Calculated properties

r2SCAN+rVV10 gives wurtzite Al₀.₇₅Sc₀.₂₅N with 16.7% Y on the cation sublattice ((0001) film at 0% biaxial strain, one quasi-random Al28Sc12Y8N48 cell) (remark: this method missed its lab check) an optical permittivity perpendicular to c of 5.24 and an optical permittivity along c of 5.42.

PBEsol gives wurtzite GaN with 8.33% In on the cation sublattice ((0001) film at +3% biaxial strain, one quasi-random Ga44In4N48 cell) (remark: the same calculation in r2SCAN+rVV10 missed its lab check) an optical permittivity perpendicular to c of 6.43 and an optical permittivity along c of 6.41.

LDA predicts that wurtzite AlN with Ca on 8.33% of the cation sites and Sn on 8.33% of the cation sites (stress-free, one quasi-random Al40Ca4Sn4N48 cell) (remark: the same calculation in r2SCAN+rVV10 missed its lab check) has an optical permittivity perpendicular to c of 4.88 and an optical permittivity along c of 5.12.

r2SCAN+rVV10 predicts that (Mg, Ti)-codoped w-AlN with Mg on 8.33% and Ti on 8.33% of cation sites ((0001) film at -3% biaxial strain, one quasi-random Al40Mg4Ti4N48 cell) (remark: this method missed its lab check) has an optical permittivity perpendicular to c of 4.53 and an optical permittivity along c of 4.89.

PBEsol predicts that wurtzite Al0.67Sc0.33N with Hf on 12.5% of the cation sites and compensating vacancies on 4.17% of the cation sites (stress-free, one quasi-random Al24Sc16Hf6N48 cell) (remark: the same calculation in r2SCAN+rVV10 missed its lab check) has an optical permittivity perpendicular to c of 5.86 and an optical permittivity along c of 6.41.

r2SCAN+rVV10 predicts that wurtzite AlN with Ca on 16.7% of the cation sites and Si on 16.7% of the cation sites ((0001) film at +2% biaxial strain, one quasi-random Al32Ca8Si8N48 cell) (remark: this method missed its lab check) has an optical permittivity perpendicular to c of 4.54 and an optical permittivity along c of 4.61.

LDA gives (Ca, Hf)-codoped w-GaN with Ca on 16.7% and Hf on 16.7% of cation sites ((0001) film at +2% biaxial strain, one quasi-random Ga32Ca8Hf8N48 cell) (remark: the same calculation in r2SCAN+rVV10 missed its lab check) an optical permittivity perpendicular to c of 6.34 and an optical permittivity along c of 6.44.

r2SCAN+rVV10 predicts that wurtzite Al0.83Sc0.17N with Lu on 16.7% of the cation sites (stress-free, one quasi-random Al32Sc8Lu8N48 cell) (remark: this method missed its lab check) has an optical permittivity perpendicular to c of 5.01 and an optical permittivity along c of 5.20.

LDA gives wurtzite Al0.67Sc0.33N with Lu on 12.5% of the cation sites (stress-free, one quasi-random Al26Sc16Lu6N48 cell) (remark: the same calculation in r2SCAN+rVV10 missed its lab check) an optical permittivity perpendicular to c of 5.73 and an optical permittivity along c of 6.08.

r2SCAN predicts that (Zn, Hf)-codoped w-Al₀.₆₇Sc₀.₃₃N with Zn on 8.33% and Hf on 8.33% of cation sites (stress-free, one quasi-random Al24Sc16Hf4Zn4N48 cell) (remark: the same calculation in r2SCAN+rVV10 missed its lab check) has an optical permittivity perpendicular to c of 5.34 and an optical permittivity along c of 5.68.

r2SCAN predicts that wurtzite ZnO with 25% Be on the cation sublattice ((0001) film at +3% biaxial strain, one quasi-random Zn36Be12O48 cell) (remark: the same calculation in r2SCAN+rVV10 missed its lab check) has an optical permittivity perpendicular to c of 3.90 and an optical permittivity along c of 3.92.

HSE06 predicts that wurtzite AlN with 4.17% B on the cation sublattice (stress-free, one quasi-random Al46B2N48 cell) (remark: the same calculation in r2SCAN+rVV10 missed its lab check) has an optical permittivity perpendicular to c of 4.17 and an optical permittivity along c of 4.34.

HSE06 predicts that wurtzite Al₀.₈₃Sc₀.₁₇N with 4.17% Y on the cation sublattice (stress-free, one quasi-random Al38Sc8Y2N48 cell) (remark: the same calculation in r2SCAN+rVV10 missed its lab check) has an optical permittivity perpendicular to c of 4.56 and an optical permittivity along c of 4.72.

LDA predicts that (Ca, Ti)-codoped w-AlN with Ca on 8.33% and Ti on 8.33% of cation sites ((0001) film at 0% biaxial strain, one quasi-random Al40Ca4Ti4N48 cell) (remark: the same calculation in r2SCAN+rVV10 missed its lab check) has an optical permittivity perpendicular to c of 5.08 and an optical permittivity along c of 5.40.

PBEsol predicts that wurtzite GaN with 16.7% La on the cation sublattice ((0001) film at 0% biaxial strain, one quasi-random Ga40La8N48 cell) (remark: the same calculation in r2SCAN+rVV10 missed its lab check) has an optical permittivity perpendicular to c of 6.81 and an optical permittivity along c of 6.91.

PBEsol predicts that wurtzite GaN with 33.3% La on the cation sublattice ((0001) film at -3% biaxial strain, one quasi-random Ga32La16N48 cell) (remark: the same calculation in r2SCAN+rVV10 missed its lab check) has an optical permittivity perpendicular to c of 7.62 and an optical permittivity along c of 7.81.